DFT results

Ba2TiVO6 (barium titanium vanadium oxide) (P4/mmm, no. 123); PBE (remark: doubtful: the smearing may have much effect on the result); largest single-site spin moment (m_max): 0.866 μ_B
BaHfO2 (R3m); MACE-MPA-0 (machine-learned potential); volume: 20 Å³ per atom
Na6Cl5Br (C2/m, no. 12), neutral Cl vacancy (site 1 of 3), supercell size: 36 atoms; PBE+D4; total magnetic moment per cell: 1 μ_B; largest single-site spin moment (m_max): 0.210 μ_B
intermetallic MoAl12 (Im-3, no. 204); LDA; density of states within about 0.4 eV of the Fermi energy: 0.329 states/eV per atom